First-principles data

amorphous HfO$_{2}$ surface with F at an areal density of 6.7 atoms/nm², F atom (bonded to C, and to Hf of the surface) of intact adsorbed CHF3, adsorbed at an areal density of 0.84/nm² by r2SCAN on r2SCAN+rVV10 geometries (remark: one small patch, and a learned potential made the glass; the surface is metastable, as it has a lower form) -> ground-state q$_{Bader}$(F) -0.67 e, Bader atomic charge q(F) in the core-hole final state, hole charge counted 0.05 e, screening electrons gained by the adsorbate with the core hole (Bader count, which overstates charge transfer) 0.09
clean (0001) surface of β-Si$_{3}$N$_{4}$, F atom (bonded to Si of the surface; one of 2 alike) of reacted XeF2 (split into Xe (on Si) and 2 × F (on Si)), adsorbed at an areal density of 0.67/nm² by r2SCAN on r2SCAN+rVV10 geometries (remark: the surface is metastable, as it has a lower form; other products may be lower) -> ground-state q$_{Bader}$(F) -0.84 e, Bader atomic charge q(F) in the core-hole final state, hole charge counted -0.02 e, screening electrons gained by the adsorbate with the core hole (Bader count, which overstates charge transfer) 0.16
(2×1)-reconstructed Ge(100) surface with each dimer atom capped by one H, F atom (bonded to Ge of the surface; 0.1 Å above the adsorbate-free surface's top heavy atom) of reacted ClF3 (split into ClF (on H) and 2 × F (on Ge)), adsorbed at an areal density of 0.78/nm² by r2SCAN on r2SCAN+rVV10 geometries (remark: other products may be lower) -> ground-state q$_{Bader}$(F) -0.76 e, Bader atomic charge q(F) in the core-hole final state, hole charge counted -0.04 e, screening electrons gained by the adsorbate with the core hole (Bader count, which overstates charge transfer) 0.15
bare hexagonal La2O3(0001), F atom (bonded to 2 La of the surface) of reacted F2 (split into 2 × F (on La)), coverage 0.83 per nm² by r2SCAN on r2SCAN+rVV10 geometries (remark: other products may be lower) -> ground-state q$_{Bader}$(F) -0.80 e
Ru (ruthenium) (P6$_{3}$/mmc), F occupying an off-center position inside the Ru vacancy, periodic simulation cell of 96 sites by r2SCAN meta-GGA -> Bader charge on F -0.68 e, shortest F-Ru interatomic distance 2.15 Å, displacement of F from the ideal lattice site 0.73 Å, F coordination number (CN) 3, defect relaxation volume 0.2 Å3, algebraically smallest principal value of the double-force tensor -1.3 eV